DFT results

formula; case; functional; remark; energy of the segregated solute minus that of the solute on a substitutional site in bulk Mo [eV]
Se at the bcc Mo Σ5 (210)[001] symmetric tilt GB; Mo substitutional site, 0.5 Å off the boundary plane, 1 solute/0.89 nm²; r2SCAN; this method missed its lab check; -1.86